{"formula": "BaNiO2", "sg": "Cmcm, #63", "case": "(100) facet, thickness t = 11.3 Å", "xc": "GAM", "ionization energy [eV]": 2.81}
{"formula": "PbCd2SeTe2", "sg": "Cm", "case": "(010) surface, 4.5 Å film", "xc": "DFT (LDA)", "ionization energy [eV]": 5.53}
{"formula": "ordered CdS0.4Se0.6", "sg": "Imm2, #44", "case": "(100) facet, thickness t = 4.2 Å", "xc": "hybrid DFT (HSE06)", "ionization energy [eV]": 6.43}
{"formula": "BaRh2Zn", "sg": "R3m, #160", "case": "(11-20) facet, thickness t = 4.4 Å", "xc": "hybrid DFT (HSE06)", "ionization energy [eV]": 3.83}
{"formula": "AlHSiSr", "case": "film, in (11-20) orientation,, about 8 Å thick, with bromine in place of the outermost hydrogen", "xc": "mBEEF", "ionization energy [eV]": 4.73}
{"formula": "calcium iodide", "sg": "R-3m, #166", "case": "2D sheet, 4 ML", "xc": "rVV10", "ionization energy [eV]": 6.55}
{"formula": "CGe9", "case": "film, in (010) orientation,, ~8 Å thick", "xc": "MS-PBEl", "ionization energy [eV]": 4.60}
{"formula": "ordered Cd0.8Hg0.2Se", "sg": "I-4m2, #119", "case": "(100) facet, thickness t = 8.6 Å", "xc": "r²SCAN+D3(BJ)", "ionization energy [eV]": 5.84}